DFT results

| Crystal | Method | Remark | Result | experiment |
|---|---|---|---|---|
| Pnma PtGe(011) on P42/mnm SnO2(101) | r2SCAN+rVV10 with HSE06 band edges | this method failed a lab check: a barrier's change between two metals on one substrate | electron injection barrier -0.09 eV; hole injection barrier 2.94 eV | - |
| Nb (100) (Im3̄m)/Ni₃Se₂ (101̄1) (R32) interface | r2SCAN+rVV10 | - | ideal work of separation (W_sep) 3.39 J/m2; shortest interfacial contact distance 2.44 Å; work function difference (film minus the substrate) -1.01 eV | - |
| a-SiO₂/largely crystalline HfO₂ stack with a dipole layer of 50% Ga/50% Sr oxide | r²SCAN | a learned potential made the glass | ΔVth -0.615 V; thickness increment Δt 2.273 Å; excess energy per cation over the crystalline oxide -0.529 eV | - |
| Ni (001)/TiO₂ (110) (brookite structure) | r2SCAN+rVV10 | this method failed a lab check: a work of adhesion's change between two substrates | separation work 1.56 J/m2; effective work of adhesion min(W_sep, 2γ_metal) 1.56 J/m2; Young's contact angle 118 ° | Ni on TiO2: work of adhesion = 1.76 J/m² (liquid metal, sessile drop) |
| Pmmn CrSBr(001) on Pna21 CdP2(010) | r2SCAN+rVV10 | - | ideal work of separation (W_sep) 0.32 J/m2; shortest interfacial contact distance 2.73 Å; interface dipole potential 1.38 eV | - |
| ZnSnP₂ (110) (I4̄2d)/InP (110) (F4̄3m) stack | r2SCAN+rVV10 with dielectric-dependent hybrid r2SCAN band edges | not checked against measurements | valence band offset ΔEv (positive if lower in the substrate) 0.10 eV; conduction band offset ΔEc (positive if lower in the substrate) 0.34 eV | - |
| crystalline MoZrC2 on amorphous ZrO2 with 4.5 O/nm² between them | r2SCAN with HSE06 band edges | a learned potential made the glass; doubtful | hole injection barrier 3.937 eV | - |
| β-Al₀.₂₅In₀.₅Ga₁.₂₅O₃/β-Al₀.₂₅In₀.₂₅Ga₁.₅O₃ heterostructure, (010) orientation, at the in-plane lattice constant of β-Al₀.₂₅In₀.₂₅Ga₁.₅O₃ | a dielectric-dependent hybrid + spin-orbit coupling | - | conduction band offset ΔEc (positive if lower in the first layer) 0.263 eV; computed band gap of the first layer 4.570 eV; computed band gap of the second layer 4.944 eV | - |
| CdGeAs₂ (101) (I4̄2d)/CdSiAs₂ (101) (I4̄2d) stack, fit 2 | HSE | not checked against measurements | valence band offset ΔEv (positive if lower in the substrate) 0.25 eV; conduction band offset ΔEc (positive if lower in the substrate) -0.75 eV | - |
| Pm-3m MgPd(110) on P31c Si3N4(10-10) | r2SCAN+rVV10 | this method failed a lab check: work of separation | ideal work of separation (W_sep) 2.36 J/m2 | - |
| Ga0.4375Al0.5625Sb/AlSb heterostructure, (001) orientation, at the in-plane lattice constant of Ga0.4375Al0.5625Sb | HSE06 + spin-orbit coupling | - | conduction band offset ΔEc (positive if lower in the first layer) 0.068 eV; valence band offset ΔEv (positive if lower in the second layer) 0.197 eV; computed band gap of the first layer 1.239 eV; computed band gap of the second layer 1.505 eV | - |
| In₀.₀₆₂₅Al₀.₉₃₇₅As₀.₅₆₂₅P₀.₄₃₇₅/GaP₀.₅₆₂₅As₀.₄₃₇₅ heterostructure, (001) orientation, at the in-plane lattice constant of GaAs₀.₅P₀.₅ | HSE06 + spin-orbit coupling | - | conduction band offset ΔEc (positive if lower in the first layer) 0.472 eV; valence band offset ΔEv (positive if lower in the second layer) -0.427 eV; computed band gap of the first layer 1.948 eV; computed band gap of the second layer 1.994 eV | - |
| Al (100) (Fm3̄m)/BaNb₂O₆ (021) (C222₁) interface | r2SCAN+rVV10 | - | shortest interfacial contact distance 1.81 Å; interface dipole potential 1.19 eV | - |
| P63/mmc Hf2S(0001) on P63/mmc CuAlO2(10-10) | r2SCAN+rVV10 | this method failed a lab check: work of separation | ideal work of separation (W_sep) 3.32 J/m2 | - |
| Mg (101̄1) (P6₃/mmc)/MgWO₄ (110) (P2/c) interface | r2SCAN+rVV10 | this method failed a lab check: work of separation | ideal work of separation (W_sep) 1.66 J/m2 | - |
| AgAlSe₂ (101) (I4̄2d)/InSe (0001) (P6̄m2) stack | r2SCAN+rVV10 with HSE06 band edges | - | valence band offset ΔEv (positive if lower in the substrate) -0.26 eV; conduction band offset ΔEc (positive if lower in the substrate) 0.95 eV | - |
| GaAs (100) contacted by ScAl₃ | r²SCAN | - | interface energy per unit area 0.41 J/m2 | - |
| In₂O₃ (100) (Ia3̄)/Ca₂Ta₂O₇ (100) (Fd3̄m) stack | r2SCAN+rVV10 with HSE06 band edges | - | valence band offset ΔEv (positive if lower in the substrate) -1.39 eV; conduction band offset ΔEc (positive if lower in the substrate) -2.50 eV | - |
| Na₂O (111) (Fm3̄m)/InS (010) (Pnnm) interface | r2SCAN+rVV10 | - | ideal work of separation (W_sep) 0.36 J/m2; shortest interfacial contact distance 2.94 Å; interface dipole potential -1.99 eV | - |
| Ga (010)/TiO₂ (101) (anatase structure) | r2SCAN+rVV10 | this method failed a lab check: a work of adhesion's change between two substrates | separation work 0.69 J/m2; effective work of adhesion min(W_sep, 2γ_metal) 0.69 J/m2; Young's contact angle 119 ° | - |
| Ta₂N (0001) (P3̄1m) deposited on MoS₂ (0001) (R3m) | r2SCAN+rVV10 with HSE06 band edges | this method failed a lab check: a barrier's change between two metals on one substrate | electron injection barrier 0.61 eV; hole injection barrier 0.80 eV | - |
| CuAl₂ (110) (I4/mcm) deposited on ZrO₂ (001) (P4₂/nmc) | r2SCAN+rVV10 with HSE06 band edges | this method failed a lab check: a barrier's change between two metals on one substrate | electron injection barrier 0.67 eV; hole injection barrier 5.02 eV | - |
| CaZrO₃ (010) (Pnma)/WN (101̄2) (P6̄m2) interface | r2SCAN+rVV10 | an idealized interface; this method failed its lab check | inverse interface capacitance (electronic response only) -2.0 m²/F; clamped-ion EOT penalty -0.7 Å | - |
| AlP (110) (F4̄3m)/LaAlO₃ (110) (Pm3̄m) stack | r2SCAN+rVV10 with HSE06 band edges | - | valence band offset ΔEv (positive if lower in the substrate) 3.23 eV; conduction band offset ΔEc (positive if lower in the substrate) 0.63 eV | - |